First-principles data

At the r2SCAN+rVV10 level, a free-standing (110) film of 4 cation layers cut from polar orthorhombic (Pca21) HfO2 (polar axis c, bare) (remark: not checked against measurements) shows a cation sublattice layer spacing L1–L2 (L1 at the surface, both faces averaged) of 1.215 Å and a cation sublattice layer spacing L2–L3 (L1 at the surface, both faces averaged) of 2.361 Å.
At the r2SCAN+rVV10 level, a vacuum-separated Hf0.5Zr0.5O2 (011) slab containing 8 cation planes and constructed from the non-centrosymmetric orthorhombic structure (space group Pca2_1) (Ps along c, interleaved Hf and Zr atomic layers, H⁺(ads) on the negative surface and NH2⁻(ads) on the positive, 1 each per 37 Å² cell) (remark: not checked against measurements) shows a vertical distance from cation layer 1 to cation layer 2, counted from the surface with positive bound charge of 1.379 Å, a vertical distance from cation layer 2 to cation layer 3, counted from the surface with positive bound charge of 1.984 Å, a vertical distance from cation layer 3 to cation layer 4, counted from the surface with positive bound charge of 1.720 Å, a vertical distance from cation layer 4 to cation layer 5, counted from the surface with positive bound charge of 1.842 Å, a vertical distance from cation layer 5 to cation layer 6, counted from the surface with positive bound charge of 1.736 Å and a vertical distance from cation layer 6 to cation layer 7, counted from the surface with positive bound charge of 1.877 Å.
According to r2SCAN+rVV10, a free-standing (111) film of 2 cation layers cut from monoclinic (P21/c) ZrO2 (bare) (remark: not checked against measurements) has a cation sublattice layer spacing L1–L2 (L1 at the surface, both faces averaged) of 2.801 Å.
According to r2SCAN+rVV10, a free-standing wurtzite (P6_3mc) GaN(0001) slab with 4 cation layers (2×2 in-plane cell, positive termination decorated with F⁻ and negative termination with H⁺, 3 of each per 35 Å²) (remark: not checked against measurements) has a vertical distance from cation layer 1 to cation layer 2, counted from the surface with positive bound charge of 2.593 Å, a vertical distance from cation layer 2 to cation layer 3, counted from the surface with positive bound charge of 2.594 Å and a vertical distance from cation layer 3 to cation layer 4, counted from the surface with positive bound charge of 2.598 Å.
At the r2SCAN+rVV10 level, a (110) slab in vacuum with 4 cation layers cleaved from bulk α-PbO2-type TiO2 (space group Pbcn) (bare slab, Miller indices for a 4.5 × 5.5 × 4.9 Å cell) (remark: not checked against measurements) shows a cation sublattice layer spacing L1–L2 (L1 at the surface, both faces averaged) of 3.468 Å and a cation sublattice layer spacing L2–L3 (L1 at the surface, both faces averaged) of 3.457 Å.
According to r2SCAN+rVV10, a free-standing (11-20) film of 5 cation layers cut from hexagonal (P-3m1) La2O3 (bare slab, Miller indices for a 3.9 × 3.9 × 6.1 Å cell) (remark: not checked against measurements) has a cation sublattice layer spacing L1–L2 (L1 at the surface, both faces averaged) of 1.861 Å and a cation sublattice layer spacing L2–L3 (L1 at the surface, both faces averaged) of 2.005 Å.
At the r2SCAN+rVV10 level, a (100) slab in vacuum with 4 cation layers cleaved from bulk θ-Al2O3 (space group C2/m) (bare slab, Miller indices for a 11.8 × 2.9 × 5.6 Å cell) (remark: not checked against measurements) shows a cation sublattice layer spacing L1–L2 (L1 at the surface, both faces averaged) of 2.838 Å and a cation sublattice layer spacing L2–L3 (L1 at the surface, both faces averaged) of 2.824 Å.
According to r2SCAN+rVV10, a freestanding (110)-oriented rutile SnO2 (P42/mnm) film 4 cation layers thick (clean slab) (remark: not checked against measurements) has a cation sublattice layer spacing L1–L2 (L1 at the surface, both faces averaged) of 3.399 Å and a cation sublattice layer spacing L2–L3 (L1 at the surface, both faces averaged) of 3.353 Å.